First-principles data

PET-MAD-S 1.6 (machine-learned potential) gives Al6AsP3Sb2 in P3m1, trigonal a stiffness matrix element C44 of 32.30 GPa, a Poisson's ratio from the Hill-averaged bulk and shear moduli of 0.267, a Vickers hardness (empirical model) of 5.625 GPa, a longitudinal wave velocity of the polycrystalline aggregate of 5.924 km/s, a shear sound speed (polycrystalline) of 3.338 km/s and a Debye temperature Θ_D from the average sound velocity of 384.7 K.

hybrid DFT (HSE06) predicts that AlC2Hf4Si in P-6m2, hexagonal (in the Ti4AlSiC2 lattice) has a DOS within ~0.2 eV of E_F of 0.264 states/eV per atom.